Simulation summary

Formula & Symmetry & Functional & Remark & Volume [Å³ per atom] \\
\hline
Sc4FeCo3 & I4/mmm & r2SCAN meta-GGA & - & 14.9 \\
BaSr3TiCoO8 & Amm2 & PET-OMat-S (machine-learned potential) & - & 13.9 \\
Ga2AlSb3 & Cmc21 & DFT (PBEsol) & - & 28.7 \\
Sr8S2Te5Se & Immm & HSE06 hybrid DFT & - & 34.3 \\
Ti2TaP & Cmcm & r2SCAN+D3(BJ) & - & 15.2 \\
ZnGeO3 & Ibam & rigid-ion Morse (force field) & doubtful: it relaxed to a cell whose proportions differ from the given one's by over 8% & 13.9 \\
SnGe3 & P2/m & r2SCAN meta-GGA & - & 25.9 \\
Rb2BaCd2Se3S & Cm & DFT (PBEsol) & - & 32.4 \\